Compound; Space group; System; Method; Remark; net magnetization [μ_B/atom]
Ni5Sn; Cmmm; (100)-oriented surface, t_film = 7.3 Å; hybrid DFT (HSE06); doubtful: the run may have ended in a false, metastable or unconverged electronic or spin state; 0.6